Simulation summary

We ran DFT (r2SCAN) on LaNiRh$_{4}$Sn$_{2}$ in No. 166 and found that its magnitude of the Ni quadrupole coupling constant is 14.2 MHz, its highest Ni NQR frequency is 7.08 MHz, its EFG V$_{zz}$ (Sn) is 9.45 ×10²¹ V/m² and its EFG asymmetry (Sn) is 0.00.
We ran DFT (r2SCAN) on La2Pt4Al3Sn in P-4m2 and found that its bulk modulus B is 124 GPa.